Compound & Symmetry & Functional & Result \\
\hline
KVSe2O8 & C2/m & DFT (r2SCAN) & net magnetic moment μ 0.17 Bohr magnetons per atom \\
Zr4Ag3Au5 & I4mm & DFT (r2SCAN) & cell volume per atom 19.2 Å³ per atom \\